{"compound": "transition state for diffusion of H into the Si-terminated C49-TiSi2(021) surface", "system": "axes a < c < b, the most weakly bound atom of an adsorbed layer of 9.8 H atoms/nm² (8 per cell), with the others left on the surface, between its most stable site on the surface and that up to 2.37 Å deep", "method": "rev-vdW-DF2", "remark": "the real surface would probably be partly covered by its own adatoms", "H vibrational frequency (lower of two transverse modes, frozen lattice) [1/cm]": 1407, "frozen-host vibration frequency of the hydrogen atom for the harder of its two modes transverse to the path [1/cm]": 1594}
{"compound": "H absorbed interstitially below the ferromagnetic Co(0001) surface", "system": "adsorbate density 14.7 H nm⁻² (7/cell), lowest-energy subsurface position of the weakest-bound atom for depths down to 2.15 Å, remaining adsorbates on the surface", "method": "rev-vdW-DF2", "lowest of the three H normal-mode frequencies in a rigid host [1/cm]": 870, "H vibrational frequency (second highest of three modes, frozen lattice) [1/cm]": 1007, "H vib. freq. (fixed host, max. of 3 modes) [1/cm]": 1015}
{"compound": "the transition state for diffusion of H into the Al-terminated NiAl(100) surface", "system": "the most weakly bound atom of an adsorbed layer of 10.6 H atoms/nm² (7 per cell), with the others left on the surface, between its most stable site on the surface and that up to 2.15 Å deep", "method": "rev-vdW-DF2", "H vibrational frequency (lower of two transverse modes, frozen lattice) [1/cm]": 1416, "frozen-host vibration frequency of the hydrogen atom for the harder of its two modes transverse to the path [1/cm]": 1485}
{"compound": "atomic H on the Si-terminated Mo3Si(110) surface", "system": "the most weakly bound atom of an adsorbed layer of 10.3 H atoms/nm² (7 per cell), with the others left on the surface, most stable site", "method": "rev-vdW-DF2", "lowest of the three H normal-mode frequencies in a rigid host [1/cm]": 473, "H vibrational frequency (second highest of three modes, frozen lattice) [1/cm]": 981, "H vib. freq. (fixed host, max. of 3 modes) [1/cm]": 1361}
{"compound": "TS for inward diffusion of H at Mo(110)", "system": "10.7 at./nm² of adsorbed H (6 per simulation cell), path linking the weakest-bound atom's most stable surface and subsurface (to 2.15 Å depth) sites, others as surface spectators", "method": "rev-vdW-DF2", "remark": "rough, as the saddle is mainly a motion of other atoms; the saddle leads to a state with another adatom moved", "H vibrational frequency (lower of two transverse modes, frozen lattice) [1/cm]": 1286, "frozen-host vibration frequency of the hydrogen atom for the harder of its two modes transverse to the path [1/cm]": 1569}
{"compound": "atomic hydrogen incorporated interstitially just below the (111)-oriented Pt surface", "system": "adsorbate density 10.6 H nm⁻² (5/cell), lowest-energy subsurface position of the weakest-bound atom for depths down to 2.15 Å, remaining adsorbates on the surface", "method": "rev-vdW-DF2", "lowest of the three H normal-mode frequencies in a rigid host [1/cm]": 503, "H vibrational frequency (second highest of three modes, frozen lattice) [1/cm]": 617, "H vib. freq. (fixed host, max. of 3 modes) [1/cm]": 1050}